Compound, Space group, System, Method, Remark, Result
AlZr₈, "I4/mmm, No. 139", -, DFT (r2SCAN), -, magnetic moment 0.00 μB per atom
trirutile iron(II) tantalate, -, -, DFT (r2SCAN), -, magnetic moment 0.00 μB per atom
Ta₂HfMgO₈, "C2/c, No. 15", -, hybrid DFT (HSE06), without LO-TO splitting, highest zone-center phonon 863 cm⁻¹
ReCuN₂, "P6₃/mmc, No. 194", -, DFT (r2SCAN), -, magnetic moment 0.00 μB per atom
(100) Be₂CdSe₃ surface, "Cmc2₁, No. 36", -, DFT (r2SCAN), -, surface energy 0.40 J/m²
InMg₂LiO₄, "Cmmm, No. 65", Hᵢ, the study of a defect in DD-RSH-CAM (with r2SCAN+rVV10's lattice and size correction), -, "formation energy of interstitial H⁺ at the valence-band top, from H2 gas, by DD-RSH-CAM -3.21 eV"
Nb₄Sr₃CsO₁₃, "P4/mmm, No. 123", -, DFT (r2SCAN), -, formation energy -3.09 eV per atom
Cd₆K₁₂Te₁₁, "Cm, No. 8", -, r2SCAN+rVV10, -, density 3.88 g/cm³; energy above competing phases 38 meV/atom; cohesive energy 2.58 eV/atom